According to HSE06, a B-on-N antisite complexed with a Si-for-B substitution in hexagonal boron nitride (at the measured lattice, charge 0, spin 1/2, about Cs symmetry, nucleus: B with 2 B at 1.61 Å and 1 Si at 1.76 Å, part of the defect and with the most spin) (remark: in a test radical the isotropic part was over 25% off the all-electron value) has an isotropic ¹¹B hyperfine coupling constant of 242 MHz and a ¹¹B anisotropic hyperfine constant b (A∥ = a + 2b) of 23.1 MHz.